Calculated properties

Task: estimate the PBEsol on r²SCAN geometries result for an excess Co atom in non-crystalline ZnSnO3 (net charge +2, Fermi energy at midgap, cell average over ground-state sites) (remark: not checked against measurements; a learned potential made the glass; charge or spin leaves the guest in some cells; this method may prefer other sites).
Answer: solution energy with bulk cobalt as the reference state -1.30 eV and dissolution energy with respect to a free Co atom -7.12 eV

Q: What does HSE06-D3(BJ)//r²SCAN+rVV10 give for the reaction Ga(C2H5)3(g) → Ga(C2H5)2* + C2H5* (dissociative adsorption; Ga(C2H5)2 goes to the As atom and C2H5 to the Ga atom) at two bonded surface atoms (bare Ga and bare As) on GaAs(110) surface without adsorbates (1.35 nm² simulation cell) (remark: not checked against measurements)?
A: The binding energy before reaction (negative if bound) is -1.52 eV and the reaction energy from separated reactants to product is -1.87 eV.

Q: What does ωB97X-D3(BJ) give for the product complex of the gas-phase ligand exchange Nb(CH3)3F2 + Al(CH3)3 → Nb(CH3)4F + Al(CH3)2F (singlet)?
A: The aluminum–fluorine distance for the bond that the reaction forms is 1.81 Å and the MBO(Al–F) for the bond formed during the reaction is 0.60.

Q: What does optB88-vdW//rev-vdW-DF2 give for the dissociation of adsorbed SiHCl3 into adsorbed SiCl3 and H on F-covered, Si-terminated tetragonal MoSi2(112) (16.9 F nm⁻²) (periodic surface cell of 1.24 square nanometres) (remark: the same calculation in rev-vdW-DF2 missed its lab check on clean surfaces' barriers; the surface itself rearranges; the layer rearranges into a higher form than its reference, and a lower one may exist; the layer has a lower arrangement that the search missed; may include a further rebuilding of the surface; further bonds break past the saddle)?
A: The activation barrier for the back reaction starting from separately adsorbed products is 2.17 eV.